Calculated properties

Formula & Case & Theory & Remark & out-of-plane IR intensity per cell [km/mol] \\
\hline
otherwise H-covered Si(110) & band of the torsion of SiH bonded to Ge (mixed with the bend of H bonded to two Si; one mode per cell) at the reacting site after the step SiH3* → SiH* + H2(g) (at two bonded surface atoms (Ge-SiH3 and Ge-H)), 1.3 nm² cell & GGA-PBEsol & not checked against measurements; the product may have lower forms & 1.2 \\